Computed values

* C₆H₁₄Cl₂CuN₆O₄ in No. 14: r2SCAN+rVV10 shifted to the HSE06 gap RI at 589 nm (28° from the c axis) 1.60, index of refraction along b at a wavelength of 589 nm 1.72, refractive index at 589 nm in a direction 35° from the a axis 1.73